Simulation summary

DD-PBE0 on HSE06 geometries predicts that Sc incorporated on the Hf sublattice neighboring an interstitial Li atom (Sc_Hf–Li_i) in monoclinic HfO2 (space group #14) (charge +1, spin 1/2, about C1 symmetry, nucleus: O with 3 Hf at 2.04 to 2.16 Å, 2.73 Å from the atom with the most spin) has a ¹⁷O hyperfine coupling (Axx + Ayy + Azz)/3 of -9.88 MHz, an anisotropic ¹⁷O hyperfine coupling constant b (A∥ = a + 2b) of -11.1 MHz and a ∫(ρ↑ − ρ↓) dV over the atom's Voronoi cell of 0.064 electrons.